First-principles data

## KSb3O5 in P21/c
r2SCAN shifted to the HSE06 gap results
direct absorption onset at α = 1 μm⁻¹: 4.30 eV
computed onset–gap separation (E_onset − E_gap): 0.17 eV
direct absorption onset at α = 10 μm⁻¹: 4.57 eV
coefficient of direct absorption for 589 nm light: 0.00 per μm
ideal solar cell efficiency for a 0.5 μm thick absorber with direct absorption only: 0.0 %